Computed values

| Formula | System | Functional | Remark | Optical ionization energy (vertical) for hole detrapping from charge -1 [eV] |
|---|---|---|---|---|
| monoclinic hafnium dioxide | Hf-site vacancy, total magnetic moment 1 μB for q = -1 and 0 μB for q = -2, metastable configuration at q = -2 | DFT (r2SCAN) | one charge is never the lowest (negative U); the host also self-traps holes; such energies were too low in their lab check | 3.35 |